Simulation summary

In3GaP4 (space group I-42m, No. 121), wavelength: 2090 | at 2090 nm, r2SCAN carried to HSE06's gap by Miller's rule | maximum phase-matched d_eff at 2090 nm: 0.00 pm/V | phase-matched figure of merit d_eff²/n³ at 2090 nm: 0.00 pm²/V² | powder SHG coefficient at 2090 nm: 50.99 pm/V | max. d_SHG (all polarizations parallel, λ = 2090 nm): 69.66 pm/V